Cu2CaSnSSe3 [No. 8] was studied in r²SCAN (remark: without LO-TO splitting), where its highest zone-center phonon equals 329 cm⁻¹.
AgAsSnS4 [No. 74] was studied in r²SCAN, where its formation energy equals -0.28 eV per atom.
Within HSE, YGaH6 [No. 166] ((0001) in-plane biaxial strain of +2%, no out-of-plane cell relaxation) (remark: without LO-TO splitting) is found to have a highest zone-center phonon of 1632 cm⁻¹.
SrAgBi [No. 186] (at the lattice parameters of CaAgBi) was studied in WC, where its lowest optical phonon at the zone centre (negative if imaginary) equals 69.60 cm⁻¹.